{"formula": "La₄Si₂O₈NF", "sg": "#4", "xc": "r2SCAN", "density [g/cm3]": 5.34, "decomposition energy ΔEd (compound minus competing phases) [meV atom⁻¹]": 86, "cohesion energy [eV/atom]": 6.72}
{"formula": "CdThSe3", "sg": "Cmcm", "xc": "r²SCAN+rVV10", "density [g/cm3]": 7.57, "decomposition energy ΔEd (compound minus competing phases) [meV atom⁻¹]": 24, "cohesion energy [eV/atom]": 4.65}